| Formula | Space group | Functional | Result |
|---|---|---|---|
| Al<sub>2</sub>CoTa<sub>3</sub>C | Fd-3m, no. 227 | DFT (r2SCAN) | L* 78; color coordinate a* 1; b* value 5; chroma C* 5 |
| Ga<sub>2</sub>InMg | Cmcm, no. 63 | DFT (r2SCAN) | ratio of absorption cross-section to particle volume for a small sphere suspended in water at wavelengths of 400 to 700 nm 5.6 μm²/μm³; ratio of absorption cross-section to particle volume for a small sphere suspended in water at wavelengths of 700 to 1350 nm 2.5 μm²/μm³ |
| C4H3N3O | Pna21 | r²SCAN+rVV10 shifted to the HSE06 gap | lowest photon energy with direct absorption coefficient α<sub>dir</sub> ≥ 1 μm⁻¹ 4.43 eV; calculated absorption onset relative to the band gap 0.01 eV; lowest photon energy with direct absorption coefficient α<sub>dir</sub> ≥ 10 μm⁻¹ 4.43 eV; direct absorption coefficient at 589 nm 0.00 per μm; theoretical maximum power conversion efficiency of a 0.5 μm thick solar cell from direct absorption 0.0 % |
| Ir<sub>2</sub>Zr<sub>2</sub>Mg | P4/mbm, no. 127 | DFT (r2SCAN) | Zr quadrupolar coupling constant C<sub>Q</sub> (absolute value) 30.7 MHz; highest NQR transition frequency for Zr 8.81 MHz |